First-principles data

crystal, space group, experimental value, method, remark, formation enthalpy [eV atom⁻¹]
Sr2Sc4S5O3, Amm2, -, DFT (r2SCAN), -, -2.67
ZrSnS4, Imma, -, optB88-vdW, doubtful: it includes the strain energy of another functional's geometry, -1.12
trigonal AlGa2Pt2, "P-3m1, #164", -, PET-OMAD-S (machine-learned potential), -, -0.74
tetragonal Ga6Sr, "P4/nbm, #125", -, DFT (r2SCAN), doubtful, -0.30
monoclinic Al8CoCu2, "C2/m, #12", -, MS-B86bl, doubtful: it includes the strain energy of another functional's geometry, -0.17
tetragonal AlNNiO, "P4/nmm, #129", -, DFT (LDA), doubtful: it includes the strain energy of another functional's geometry, -1.51
orthorhombic Ac2Cl8CsK, "Imma, #74", -, hybrid DFT (HSE06), -, -2.45
orthorhombic As3Fe3Ta2Ti, "Amm2, #38", -, DFT (r2SCAN), doubtful: it relaxed to a cell whose proportions differ from the given one's by over 8%, -0.39
rhombohedral La2NiO6Ti, "R-3, #148", -, DFT (PBEsol), not the ground state, -2.91
rhombohedral LaPSZn, "R-3m, #166", -, MACE-MPA-0 (machine-learned potential), -, -1.20
tetragonal MgSe4SiTl2, "I-42m, #121", -, AM05, -, -0.68
tetragonal GeSc2Te4, "I-4m2, #119", -, DFT (r2SCAN), -, -0.94
HfNb5B4, P4/m, -, PET-OMat-S (machine-learned potential), -, -0.58
monoclinic I5Nb, "P2_1/c, #14", I5Nb (phase not stated): formation enthalpy -270.7 kJ/mol (298 K), r2SCAN+D3(BJ)+SOC, doubtful: it includes the strain energy of another functional's geometry, -0.81
rock-salt TaC, Fm-3m, "formation enthalpy -144.8 kJ/mol, or -0.7504 eV/atom (rock-salt, 298 K)", DFT (r2SCAN), -, -0.72
orthorhombic Nb2TaW5, "Cmcm, #63", -, DFT (r2SCAN), -, -0.07
Ba2HgAsSb, P21/m, -, DFT (PBEsol), -, -0.87
tetragonal S2Te3Zn5, "I-4m2, #119", -, PET-OMat-S (machine-learned potential), -, -0.57
monoclinic Cd2HgMg2SeTe4, "Cm, #8", -, DFT (LDA), doubtful: it includes the strain energy of another functional's geometry, -0.52
orthorhombic MoNbSi2V, "Cmmm, #65", -, DFT (r2SCAN), -, -0.51
orthorhombic CdNaRbSe2, "Cccm, #66", -, vdW-DF-cx, -, -1.06
Cu3AgNb4O12, P1, -, DFT (PBEsol), -, -1.93
monoclinic O11Sn4Sr4, "Pm, #6", -, DFT (PBEsol), -, -2.22
monoclinic GeSe4Sn, "C2/c, #15", -, DFT (LDA), doubtful: it includes the strain energy of another functional's geometry, -0.22
tetragonal As2BiGa4P, "P-42m, #111", -, PET-OMat-S+D3(BJ) (machine-learned potential), -, -0.15
tetragonal Ge2LaMnPd, "I-4m2, #119", -, SevenNet-l3i5 (machine-learned potential), -, -0.66
ZnInPO, Pmc21, -, r2SCAN+D3(BJ), doubtful: it includes the strain energy of another functional's geometry, -0.88
monoclinic Ge3Se2Te, "P2_1/m, #11", -, vdW-DF2, doubtful: it includes the strain energy of another functional's geometry, -0.05
tetragonal Ag4Cs3F12K, "P422, #89", -, DFT (PBEsol), -, -1.87
tetragonal SnV2, "I4/mmm, #139", -, r2SCAN+rVV10, doubtful: it includes the strain energy of another functional's geometry, -0.12
Mn5Si, P4/mmm, -, MACE-MPA-0 (machine-learned potential), -, -0.19
tetragonal InLa4Te3, "I4/mmm, #139", -, hybrid DFT (HSE06), doubtful: it includes the strain energy of another functional's geometry, -1.54